Simulation summary

| Formula | Space group | Case | Method | Remark | Calculated electronic band gap [eV] | measured |
|---|---|---|---|---|---|---|
| CuZnO2 | P-4m2 | - | HSE06 hybrid DFT | - | 0.00 | - |
| HfMoTi2O8 | Cmmm | - | TPSS | - | 0.00 | - |
| RuIrCo2 | #12 | - | DFT-LDA | - | 0.00 | - |
| GeTiO4 | #216 | - | r2SCAN meta-GGA | - | 4.82 | - |
| Li5NbO5 | #12 | - | DFT (PBE) | - | 3.01 | - |
| pyrochlore Lu2Ti2O7 | #227 | - | HSE06 hybrid DFT | - | 4.15 | - |
| AlBNP | P3m1 | - | DFT (PBEsol) | - | 1.12 | - |
| SiAsCl | #46 | - | HSE06@PBE | - | 1.72 | - |
| Au7Ag3Sn2Bi3 | P3m1 | - | TPSS | - | 0.00 | - |
| WGe2SiO8 | #143 | - | DFT (PBEsol) | - | 3.04 | - |
| TiMo3S6Se2 | - | sheet | DFT (PBE) | doubtful: the gap is so narrow that the bands may be crossed or inverted | 0.02 | - |
| Cd3Be3SSe5 | #156 | -4.5% (0001) biaxial strain, out-of-plane dimension fixed | HSE06@PBE | - | 1.45 | - |
| GaScN2 | P-6m2 | - | r2SCAN meta-GGA | - | 0.84 | - |
| NaLaTi2O6 | #123 | - | HSE06 hybrid DFT | - | 3.48 | - |
| Ge2Si | P3m1 | - | GFN1-xTB (tight binding) | - | 0.28 | - |
| ScZnAlC2 | P-4m2 | at 8 GPa | DFT (PBEsol) | - | 0.44 | - |
| 2H-WSe2 | P63/mmc | -1.2% biaxial strain in the (0001) plane | GW (G0W0 from PBE) | doubtful | 1.39 | unstrained WSe2 (P63/mmc): band gap 1.22 eV (indirect) |
| SrZrO3 | #74 | - | DFT (PBE) | - | 3.56 | - |
| ordered Ba0.5Sr0.5RuO3 | #38 | -1.5% biaxial strain parallel to (100) | DFT (PBE) | - | 0.00 | - |
| Al2SnO5 | #63 | +1.6% biaxial strain parallel to (001) | DFT (PBE) | - | 3.17 | - |
| ordered In0.5Ga0.5P | #156 | +0.8% biaxial strain parallel to (0001) | HSE06@PBE | - | 1.32 | In0.5Ga0.5P (phase not stated): band gap 1.83 eV (p-type) |
| KCdI3 | #221 | under an applied pressure of 2 GPa | DFT (PBEsol) | - | 0.00 | - |
| ScGe2SbS5 | P3m1 | - | HSE06 hybrid DFT | - | 1.06 | - |
| CaCdAsBr | #187 | - | PBEsol0 | - | 1.10 | - |